Calculated properties

[r2SCAN+U] FeSr₂O₃Br (P4/nmm), Fe 2p3/2 core electrons: binding energy relative to the valence band maximum = 711.22 eV
[HSE06] HfBa₄O₆ (R-3c), O 1s core electrons: binding energy relative to the valence band maximum = 526.03 eV
[r2SCAN] ordered ZnTe₀.₇₅Se₀.₂₅ (P-43m), Se 3d core electrons, reference: 2H-NbSe2, in space group 194: binding energy relative to the valence band maximum = 53.87 eV, core-level shift = 0.77 eV, initial-state contribution to the binding energy shift = 0.14 eV, final-state screening contribution to the chemical shift = 0.63 eV
[HSE06] diindium pentatelluride(I), Te 3d5/2 core electrons: binding energy relative to the valence band maximum = 569.16 eV